compound & theory & remark & result \\
\hline
rhenium substituting for molybdenum next to one hydrogen adatom in free-standing monolayer 2H-MoS$_2$ & r2SCAN+rVV10 & not checked against measurements & formation energy when neutral (from hcp Re, H2 gas and bcc Mo) 2.74 eV \\
Ti_Se defect in a free-standing 2H-MoSe$_2$ monolayer & r2SCAN+rVV10 & not checked against measurements & formation energy when neutral (from hcp Ti and solid Se) 2.54 eV \\
zirconium substituting for tungsten next to one hydrogen adatom in free-standing monolayer 2H-WSe$_2$ & r2SCAN+rVV10 & the same atoms are lower as another defect; a lower bound, as the guest's own compounds aren't counted; not checked against measurements & W-rich formation energy of the neutral defect, with Zr and H chemical potentials set by hcp Zr and gaseous H$_2$ -0.72 eV; Se-rich formation energy of the neutral defect, with Zr and H chemical potentials set by hcp Zr and gaseous H$_2$ -2.34 eV \\
Os_Pt point defect in suspended monolayer 1T-PtSe$_2$ & HSE & a hybrid suits the metal reservoir poorly; a lower bound, as the guest's own compounds aren't counted; not checked against measurements & defect formation energy in the neutral charge state, Pt-rich limit, hcp Os reference 1.88 eV; defect formation energy in the neutral charge state, Se-rich limit, hcp Os reference 0.32 eV \\
Sb on N's site in free-standing monolayer h-BN & rev-vdW-DF2 & depends on the cell's size; not checked against measurements & formation energy when neutral (from solid Sb and N2 gas) 6.20 eV \\
free-standing Janus WSSe ML (2H) containing Se at one S site & r2SCAN+rVV10 & not checked against measurements & formation energy of the neutral defect relative to solid Se and α-S 0.40 eV \\
Sb adsorbed on free-standing single-layer InSe & r2SCAN+rVV10 & not checked against measurements & ΔE$_f$ (q = 0, solid Sb reference) 2.55 eV \\
Nb on W's site beside N on S's site in free-standing monolayer 2H-WS2 & r2SCAN+rVV10 & a lower bound, as the guest's own compounds aren't counted; not checked against measurements & E$_{form}$ (neutral, W-rich, Nb ref. bcc Nb, N ref. N$_2$ gas) -0.59 eV; E$_{form}$ (neutral, S-rich, Nb ref. bcc Nb, N ref. N$_2$ gas) -1.86 eV \\
Os_Mo defect in a free-standing 2H-MoTe$_2$ monolayer & HSE & a hybrid suits the metal reservoir poorly; a lower bound, as the guest's own compounds aren't counted; not checked against measurements & defect formation energy in the neutral charge state, Mo-rich limit, hcp Os reference 1.66 eV; defect formation energy in the neutral charge state, Te-rich limit, hcp Os reference 0.66 eV \\
Pd on S's site in free-standing monolayer 1T-SnS2 & HSE & a hybrid suits the metal reservoir poorly; not checked against measurements & formation energy when neutral (from fcc Pd and α-S) 1.44 eV \\
Ge_Sn point defect in suspended monolayer 1T-SnSe$_2$ & r2SCAN+rVV10 & not checked against measurements & formation energy when neutral (from diamond-structure Ge and α-Sn) 0.96 eV \\